First-principles data

Within r²SCAN, the point defect Va(Ba)^{0} (site 1 of 2) in Ba3ScHf2O9 (space group P-3m1) (30-atom cell) is found to have a mean outward displacement of first-shell atoms from the defect site of 0.048 Å and a maximum host-atom displacement of 0.096 Å. Within GGA-PBEsol, the point defect Va(Zn)^{0} in Sr3Pt4Zn4 (space group I-42m) (33-atom cell) is found to have a mean outward displacement of first-shell atoms from the defect site of -0.442 Å and a maximum host-atom displacement of 1.035 Å. Within r²SCAN, the point defect Va(Fr)^{0} in Fr2MoCl6 (space group Fm-3m) (36-atom cell) is found to have a mean outward displacement of first-shell atoms from the defect site of 0.020 Å and a maximum host-atom displacement of 0.030 Å. Within r²SCAN, the point defect Cu(Ga)^{0} in LaCu3Ga4 (space group P4/mmm) (32-atom cell) is found to have a mean outward displacement of first-shell atoms from the defect site of -0.036 Å and a maximum host-atom displacement of 0.083 Å. The point defect Va(Ba)^{0} (12-fold site) in Ba3LaFe2O9 (space group P-3m1) (30-atom cell) was studied in r²SCAN, where its mean outward displacement of first-shell atoms from the defect site equals 0.029 Å and its maximum host-atom displacement equals 0.174 Å. The point defect Va(Al)^{0} (next to 8 Al and 4 W) in W2RhAl5 (space group P4/mmm) (32-atom cell) was studied in r²SCAN, where its mean outward displacement of first-shell atoms from the defect site equals -0.028 Å and its maximum host-atom displacement equals 0.080 Å. Within GGA-PBEsol, a neutral Fe vacancy in Fe2CoSnN (space group P4/mmm) (30-atom cell) is found to have a mean outward displacement of first-shell atoms from the defect site of 0.025 Å and a maximum host-atom displacement of 0.122 Å. Within r²SCAN, the point defect Va(Se)^{0} (site 1 of 3) in Pb5SSe3Te (space group Cm) (30-atom cell) is found to have a mean outward displacement of first-shell atoms from the defect site of -0.107 Å and a maximum host-atom displacement of 0.237 Å.